PW91 predicts that cubic lanthanum monoselenide (#225) (in the LaTe lattice) has a mean density of states in a window of roughly ±0.2 eV centred on EF of 0.854 states/eV per atom and an avg. Fermi velocity vF of 5.009 10⁵ m/s.
PET-OMat-S+D3(BJ) (machine-learned potential) predicts that rhombohedral Hg₇S₅Se₂ (#160) has a lowest zone-center optical phonon frequency (negative if imaginary) of 14.96 cm-1.